Simulation summary

compound & space group & system & method & remark & result \\
\hline
zinc-blende SiGe & F$\bar{4}$3m & Hf atom occupying a Si lattice site, ordered alloy, charge state 0 & r2SCAN & such values missed their lab check; one k-point can split like atoms by about 0.3 eV & initial-state Ge 2p binding-energy shift from the perfect crystal (mean over 4 atoms 2.6 Å from the defect's centre) -0.63 eV \\
Ge (germanium) & - & Al–O complex (Al$_{Ge}$–O$_{i}$), using measured cell parameters, net charge -1 & r2SCAN & such values missed their lab check; one k-point can split like atoms by about 0.3 eV & initial-state Ge 2p binding-energy shift from the perfect crystal (mean over 2 atoms 4.1 Å from the defect's centre) -0.12 eV; initial-state Ge 2p binding-energy shift from the perfect crystal (one atom 4.4 Å from the defect's centre) -0.41 eV; initial-state Ge 2p binding-energy shift from the perfect crystal (mean over 2 atoms 4.5 Å from the defect's centre) -0.26 eV \\